Computed values

With BEEF-vdW, we obtain for ordered LiMg0.5Zn0.5N [R3m] a bulk modulus of 103 GPa.
With PET-OMat-S (machine-learned potential), we obtain for MgZr3Pt2AgAl2 [Amm2] a bulk modulus of 124 GPa.
Calculations on Ge3Sb2SeTe5 [R3m] with rVV10 yield a bulk modulus of 33 GPa.
Calculations on Sc2Co2MnCuGe4 [C222] with PBEsol yield a bulk modulus of 138 GPa.
Calculations on ScAgS2 [P3m1] with HSE06 yield a bulk modulus of 71 GPa.
Calculations on ordered AlAs0.25Sb0.75 [P3m1] with PET-OMAD-S (machine-learned potential) yield a bulk modulus of 54 GPa.
Calculations on Na2ScMnSe4 [P2/m] with PBEsol yield a bulk modulus of 47 GPa.
Calculations on Be2Zn3S4Se [I-4m2] with PET-MAD-S 1.6 (machine-learned potential) yield a bulk modulus of 80 GPa.
With PBEsol, we obtain for ordered Ba0.75Ca0.25Se [Pm-3m] a bulk modulus of 42 GPa.
Calculations on Sc3PtRh2Ga3 [P-62m] with PET-OMAD-S (machine-learned potential) yield a bulk modulus of 127 GPa.
Calculations on SrMg5Pd2 [Immm] with PBEsol yield a bulk modulus of 46 GPa.
Calculations on ordered In0.5Ga0.5At3 [C2] with PET-MAD-S 1.6+D3(BJ) (machine-learned potential) yield a bulk modulus of 19 GPa.
Calculations on TaWRu6 [P4/mmm] with PBEsol yield a bulk modulus of 321 GPa.
Calculations on ordered Cd0.5Hg0.5Se0.25S0.25Te0.5 [Pm] with PBEsol yield a bulk modulus of 47 GPa.
With HSE06, we obtain for CaCo2SiP [I4mm] a bulk modulus of 136 GPa.
With EAM (force field), we obtain for CoPt5 [P4/mmm] a bulk modulus of 269 GPa.